{"compound": "Sc4SiB4S", "space_group": "P-6m2", "method": "DFT (r2SCAN)", "crystal density [g/cm3]": 3.56, "decomposition energy (negative if stable) [meV per atom]": 143, "cohesive energy Ec [eV per atom]": 5.85, "DOS(EF) [per eV per atom]": 0.43}
{"compound": "PoSe3", "space_group": "P-3m1", "method": "optB86b-vdW", "crystal density [g/cm3]": 6.76}
{"compound": "Ca3SCl", "space_group": "P-3m1", "method": "vdW-DF3-opt2", "crystal density [g/cm3]": 2.09, "decomposition energy (negative if stable) [meV per atom]": 64, "DOS(EF) [per eV per atom]": 0.52}
{"compound": "Mn2ZnAl6Sb6Te3", "space_group": "P31m", "method": "r2SCAN+rVV10", "crystal density [g/cm3]": 4.55, "cohesive energy Ec [eV per atom]": 3.39}
{"compound": "Zr4C3O", "space_group": "Pm-3m", "method": "DFT (r2SCAN)", "crystal density [g/cm3]": 6.78, "decomposition energy (negative if stable) [meV per atom]": 42, "cohesive energy Ec [eV per atom]": 7.55, "DOS(EF) [per eV per atom]": 0.24}
{"compound": "CoNi3Si8", "space_group": "C2/m", "method": "DFT (r2SCAN)", "crystal density [g/cm3]": 4.99, "cohesive energy Ec [eV per atom]": 5.07, "DOS(EF) [per eV per atom]": 0.111}
{"compound": "YAsO3", "space_group": "P21/c", "method": "DFT (r2SCAN)", "crystal density [g/cm3]": 5.17, "decomposition energy (negative if stable) [meV per atom]": 91, "cohesive energy Ec [eV per atom]": 5.67}
{"compound": "Ta3Mo4Re", "space_group": "P4/mmm", "method": "DFT (r2SCAN)", "crystal density [g/cm3]": 14.19, "decomposition energy (negative if stable) [meV per atom]": -8, "cohesive energy Ec [eV per atom]": 6.97, "DOS(EF) [per eV per atom]": 0.35}
{"compound": "niobium phosphide (NbP)", "space_group": "I41md", "method": "DFT (r2SCAN)", "crystal density [g/cm3]": 6.44, "decomposition energy (negative if stable) [meV per atom]": -166, "cohesive energy Ec [eV per atom]": 6.02, "DOS(EF) [per eV per atom]": 0.05, "experimental value": "density = 6.5 g/cm³ (tetragonal, 298 K)"}
{"compound": "Ga4OSe4", "space_group": "P2/m", "method": "DFT (r2SCAN)", "crystal density [g/cm3]": 4.48, "decomposition energy (negative if stable) [meV per atom]": 54, "cohesive energy Ec [eV per atom]": 3.60}
{"compound": "Zr3TiNbBeB9", "space_group": "P3m1", "method": "DFT (r2SCAN)", "crystal density [g/cm3]": 5.83, "decomposition energy (negative if stable) [meV per atom]": 43, "cohesive energy Ec [eV per atom]": 6.81, "DOS(EF) [per eV per atom]": 0.11}
{"compound": "Zr2TiO3", "space_group": "P-6", "method": "DFT (r2SCAN)", "crystal density [g/cm3]": 6.44, "decomposition energy (negative if stable) [meV per atom]": 54, "cohesive energy Ec [eV per atom]": 6.93, "DOS(EF) [per eV per atom]": 0.05}
{"compound": "BeAl4S7", "space_group": "Cc", "method": "DFT (r2SCAN)", "crystal density [g/cm3]": 2.31, "decomposition energy (negative if stable) [meV per atom]": 3, "cohesive energy Ec [eV per atom]": 4.48}
{"compound": "Fe2Pd3", "space_group": "Cmcm", "method": "DFT (r2SCAN)", "crystal density [g/cm3]": 10.10, "decomposition energy (negative if stable) [meV per atom]": 33, "cohesive energy Ec [eV per atom]": 4.44, "DOS(EF) [per eV per atom]": 0.52}
{"compound": "BiMnGeO5", "space_group": "Pbam", "method": "r2SCAN+U", "crystal density [g/cm3]": 7.27}
{"compound": "KTeOF3", "space_group": "P21", "method": "DFT (r2SCAN)", "crystal density [g/cm3]": 3.46, "decomposition energy (negative if stable) [meV per atom]": 84, "cohesive energy Ec [eV per atom]": 3.64}
{"compound": "Al2N3H3", "space_group": "Cmc21", "method": "DFT (r2SCAN)", "crystal density [g/cm3]": 2.33, "decomposition energy (negative if stable) [meV per atom]": 34, "cohesive energy Ec [eV per atom]": 4.52}
{"compound": "Cu3In2AlO6", "space_group": "P63/mcm", "method": "r2SCAN+U", "crystal density [g/cm3]": 6.07, "decomposition energy (negative if stable) [meV per atom]": 37}
{"compound": "SrIr2O4", "space_group": "P21/m", "method": "DFT (r2SCAN)", "crystal density [g/cm3]": 9.16, "decomposition energy (negative if stable) [meV per atom]": 153, "cohesive energy Ec [eV per atom]": 5.28}
{"compound": "Hf4TiAl3C7", "space_group": "P3m1", "method": "DFT (r2SCAN)", "crystal density [g/cm3]": 8.71, "decomposition energy (negative if stable) [meV per atom]": 43, "cohesive energy Ec [eV per atom]": 7.04, "DOS(EF) [per eV per atom]": 0.07}
{"compound": "ReTcB4", "space_group": "Pmm2", "method": "DFT (r2SCAN)", "crystal density [g/cm3]": 9.97, "decomposition energy (negative if stable) [meV per atom]": 65, "cohesive energy Ec [eV per atom]": 6.83, "DOS(EF) [per eV per atom]": 0.29}
{"compound": "HfTi2Nb6Mo", "space_group": "R-3m", "method": "DFT (r2SCAN)", "crystal density [g/cm3]": 8.64, "decomposition energy (negative if stable) [meV per atom]": 86, "cohesive energy Ec [eV per atom]": 5.93, "DOS(EF) [per eV per atom]": 1.47}
{"compound": "SrIn", "space_group": "Fdd2", "method": "DFT (r2SCAN)", "crystal density [g/cm3]": 4.88, "decomposition energy (negative if stable) [meV per atom]": -29, "cohesive energy Ec [eV per atom]": 2.66, "DOS(EF) [per eV per atom]": 0.16}
{"compound": "RuBe3", "space_group": "Pmmn", "method": "DFT (r2SCAN)", "crystal density [g/cm3]": 5.80, "decomposition energy (negative if stable) [meV per atom]": -33, "cohesive energy Ec [eV per atom]": 4.82, "DOS(EF) [per eV per atom]": 0.06}
{"compound": "TlBiSe2", "space_group": "P-3m1", "method": "r2SCAN+rVV10", "crystal density [g/cm3]": 7.95, "decomposition energy (negative if stable) [meV per atom]": 27, "cohesive energy Ec [eV per atom]": 3.05}
{"compound": "magnesium orthotellurate (Mg3TeO6)", "space_group": "Ia-3", "method": "DFT (r2SCAN)", "crystal density [g/cm3]": 4.53, "decomposition energy (negative if stable) [meV per atom]": 28, "cohesive energy Ec [eV per atom]": 4.75, "experimental value": "Mg3TeO6 (R-3): density = 4.45 g/cm³ (single crystal, X-ray density, X-ray diffraction)"}
{"compound": "CaSnBi2", "space_group": "I-42d", "method": "r2SCAN+rVV10", "crystal density [g/cm3]": 6.21, "decomposition energy (negative if stable) [meV per atom]": 255, "cohesive energy Ec [eV per atom]": 2.90, "DOS(EF) [per eV per atom]": 0.00}
{"compound": "B1 zinc selenide", "method": "DFT (r2SCAN)", "crystal density [g/cm3]": 6.38, "decomposition energy (negative if stable) [meV per atom]": 319, "cohesive energy Ec [eV per atom]": 2.53, "DOS(EF) [per eV per atom]": 0.23, "experimental value": "ZnSe (F-43m): cohesive energy = 2.58 eV per atom (bulk 3D crystal); ZnSe (cubic, F-43m): density = 5.26 g/cm³"}
{"compound": "ScTiCN", "space_group": "P4/mmm", "method": "DFT (r2SCAN)", "crystal density [g/cm3]": 4.59, "decomposition energy (negative if stable) [meV per atom]": 46, "cohesive energy Ec [eV per atom]": 6.81, "DOS(EF) [per eV per atom]": 0.10}
{"compound": "Cs2HgCd4SnSe8", "space_group": "C2/c", "method": "r2SCAN+rVV10", "crystal density [g/cm3]": 5.40, "decomposition energy (negative if stable) [meV per atom]": -2, "cohesive energy Ec [eV per atom]": 2.86}
{"compound": "BeGeTeO6", "space_group": "P42nm", "method": "DFT (r2SCAN)", "crystal density [g/cm3]": 6.02, "decomposition energy (negative if stable) [meV per atom]": 85, "cohesive energy Ec [eV per atom]": 4.62}
{"compound": "Ca2Th3P4", "space_group": "R-3m", "method": "DFT (r2SCAN)", "crystal density [g/cm3]": 5.96, "decomposition energy (negative if stable) [meV per atom]": 26, "cohesive energy Ec [eV per atom]": 5.46, "DOS(EF) [per eV per atom]": 0.56}